## face-centered cubic Al, Mo–vacancy defect pair (Mo_Al–V_Al), in the lowest form on its migration path
RPBE results
remark: the same calculation in PBEsol missed its lab check
relaxation volume: -11.0 Å^3

## low quartz (SiO₂), Tc on the Si site (Tc_Si), in its lowest form at each charge
HSE06 results
remark: not checked against measurements
charge-state -1 relaxation volume, Fermi level pinned to the valence band edge: 32.7 Å^3
relaxation volume ΔV_rel of the -1 charge state, Fermi energy at the conduction band edge: 15.9 Å^3

## monoclinic HfO₂, F–H defect pair (F_O–Hᵢ), in its lowest form at each charge
HSE06 results
remark: the pair may not be bound; not checked against measurements
charge-state +2 relaxation volume, Fermi level pinned to the valence band edge: 1.4 Å^3
relaxation volume ΔV_rel of the +2 charge state, Fermi energy at the conduction band edge: 1.5 Å^3
linear strain dependence of the formation energy under in-plane biaxial tension on (001), defect charge +2, Fermi level pinned at the valence band edge: -23 meV/%
formation energy change per unit tensile strain under [100] uniaxial stress, q = +2, EF at the valence band maximum: 45 meV/%

## hafnon (HfSiO₄), F–vacancy defect pair (F_O–V_O), in the lowest form on its migration path
PBEsol results
remark: a rival form or path lies close; not checked against measurements
charge-state +1 relaxation volume, Fermi level pinned to the valence band edge: -3.0 Å^3
relaxation volume ΔV_rel of the +1 charge state, Fermi energy at the conduction band edge: 0.6 Å^3